First-principles data

C8H18N2NiO6 (space group P21, No. 4); r²SCAN+rVV10; site moments (Ni): 1.65 μB